Simulation summary

According to r2SCAN+rVV10, against HSE06's band edges, the hydrogen interstitial (H_i) in tetragonal Hg4BeSe5 in I-4, no. 82 has a formation energy of interstitial H⁺ at the valence-band top of 0.62 eV.